Computed values

Q: What does r2SCAN+rVV10 give for a Cl atom (in Cl3MoO; bonded to Mo, and to Cu of the surface) of reacted MoOCl4 (split into Cl3MoO (on Cu) and Cl (on Cu)) on pristine copper (111) substrate (adsorbed at a surface density of 1.14 × 10¹⁴ per cm²) (remark: other products may be lower)?
A: The d(Cl–Mo) is 2.40 Å, the Cl–Cu bond length to the surface is 2.33 Å and the vertical position with respect to the top non-H surface atom prior to adsorption is 2.4 Å.

Q: What does r2SCAN+rVV10 give for a Cl atom (in ClMoO2; bonded to Mo) of the adsorbed product of the step MoO2Cl2 → MoO2Cl* + Cl* on bare monoclinic HfO2(-111) (coverage 0.76 per nm²) (remark: the product may have lower forms)?
A: The d(Cl–Mo) is 2.25 Å and the vertical position with respect to the top non-H surface atom prior to adsorption is 3.1 Å.

Task: estimate the r2SCAN+rVV10 result for a Cl atom (in ClMoO2; bonded to Mo) of the adsorbed product of the step O-H* + MoO2Cl2 → O-MoO2Cl* + HCl on hydroxylated rutile SnO2(110), with 4.7 terminal OH and 4.7 bridging OH per nm² (adsorbed at a surface density of 0.78 × 10¹⁴ per cm²) (remark: the product may have lower forms).
Answer: d(Cl–Mo) 2.29 Å and vertical position with respect to the top non-H surface atom prior to adsorption 2.7 Å

Q: What does r2SCAN+rVV10 give for a Cl atom (bonded to Mo, and to Zr of the surface; one of 2 alike) of intact adsorbed MoO2Cl2 on bare, unpassivated (-111) surface of the monoclinic polymorph of ZrO2 (adsorbed at a surface density of 0.75 × 10¹⁴ per cm²) (remark: at best metastable, as a reacted form is lower)?
A: The d(Cl–Mo) is 2.54 Å, the Cl–Zr bond length to the surface is 2.60 Å and the vertical position with respect to the top non-H surface atom prior to adsorption is 1.6 Å.

Task: estimate the r2SCAN+rVV10 result for a Cl atom (in C2H5Cl3Mo; bonded to Mo; one of 2 alike) of the adsorbed product of the step O-MoCl4* + BEt3 → O-MoEtCl3* + BEt2Cl (earlier: MoCl5 binds at O-H and loses Cl as HCl) on (101) face of alpha-cristobalite SiO2 carrying 4.9 hydroxyls per square nanometre as single silanols (adsorbed at a surface density of 0.61 × 10¹⁴ per cm²) (remark: the product may have lower forms).
Answer: d(Cl–Mo) 2.31 Å and vertical position with respect to the top non-H surface atom prior to adsorption 1.9 Å

Q: What does r2SCAN+rVV10 give for a Cl atom (bonded to Mo, and to Ru of the surface; one of 2 alike) of intact adsorbed MoCl5 on O-precovered Ru(0001) (0.25 ML, hcp sites, 2×2) (adsorbed at a surface density of 0.99 × 10¹⁴ per cm²) (remark: at best metastable, as a reacted form is lower)?
A: The d(Cl–Mo) is 2.48 Å, the Cl–Ru bond length to the surface is 2.43 Å and the vertical position with respect to the top non-H surface atom prior to adsorption is 1.2 Å.

Q: What does r2SCAN+rVV10 give for a Cl atom (in ClMoO2; bonded to Mo) of reacted MoO2Cl2 (split into ClMoO2 (on Ge and Si) and Cl (on Si)) on p(2×2) asymmetric-dimer phase of clean Si0.5Ge0.5(100) (adsorbed at a surface density of 0.82 × 10¹⁴ per cm²) (remark: one random arrangement of the alloy; other products may be lower)?
A: The d(Cl–Mo) is 2.24 Å and the vertical position with respect to the top non-H surface atom prior to adsorption is 3.1 Å.

Q: What does r2SCAN+rVV10 give for a Cl atom (in ClMoO2; bonded to Mo) of the adsorbed product of the step MoO2Cl2 → MoO2Cl* + Cl* on bare Al(111) (coverage 0.91 per nm²) (remark: not fully relaxed in its magnetic state; the product may have lower forms)?
A: The d(Cl–Mo) is 2.31 Å and the vertical position with respect to the top non-H surface atom prior to adsorption is 3.5 Å.

Task: estimate the r2SCAN+rVV10 result for a Cl atom (in Cl2MoO; bonded to Mo, and to W of the surface) of the adsorbed product of the step MoO2Cl2 → MoOCl2* + O* on bare W(110) (coverage 0.88 per nm²) (remark: the product may have lower forms).
Answer: d(Cl–Mo) 2.52 Å, Cl–W bond length to the surface 2.54 Å and vertical position with respect to the top non-H surface atom prior to adsorption 2.6 Å

Q: What does r2SCAN+rVV10 give for a Cl atom (in Cl4Mo; bonded to Mo, and to Al of the surface) of reacted MoCl5 (split into Cl4Mo (on Al and Ru) and Cl (on Al and Ru)) on pristine RuAl (110) facet (adsorbed at a surface density of 1.00 × 10¹⁴ per cm²) (remark: other products may be lower)?
A: The d(Cl–Mo) is 2.49 Å, the Cl–Al bond length to the surface is 2.62 Å and the vertical position with respect to the top non-H surface atom prior to adsorption is 2.3 Å.

Q: What does r2SCAN+rVV10 give for a Cl atom (in ClMoO2; bonded to Mo, and to Ti of the surface) of the adsorbed product of the step MoO2Cl2 → MoO2Cl* + Cl* on pristine rutile TiO2(110) (adsorbed at a surface density of 0.87 × 10¹⁴ per cm²) (remark: the product may have lower forms)?
A: The d(Cl–Mo) is 2.43 Å, the Cl–Ti bond length to the surface is 2.60 Å and the vertical position with respect to the top non-H surface atom prior to adsorption is 1.2 Å.

Task: estimate the r2SCAN+rVV10 result for a Cl atom (bonded to Mo) of intact adsorbed MoCl5 on bare TiN(100) (coverage 0.86 per nm²) (remark: may be in another magnetic state).
Answer: d(Cl–Mo) 2.34 Å and vertical position with respect to the top non-H surface atom prior to adsorption 4.6 Å

Q: What does r2SCAN+rVV10 give for a Cl atom (in ClMoO2; bonded to Mo) of the adsorbed product of the step MoO2Cl2 → MoO2Cl* + Cl* on bare GaAs(110) (coverage 0.74 per nm²) (remark: the product may have lower forms)?
A: The d(Cl–Mo) is 2.23 Å and the vertical position with respect to the top non-H surface atom prior to adsorption is 3.3 Å.

Q: What does r2SCAN+rVV10 give for a Cl atom (bonded to Mo; one of 2 alike) of intact adsorbed MoO2Cl2 on Si(100)-(2×1) with every dimer capped by one OH and one H, the OH groups aligned on one side of the row (adsorbed at a surface density of 0.85 × 10¹⁴ per cm²) (remark: at best metastable, as a reacted form is lower)?
A: The d(Cl–Mo) is 2.32 Å and the vertical position with respect to the top non-H surface atom prior to adsorption is 2.0 Å.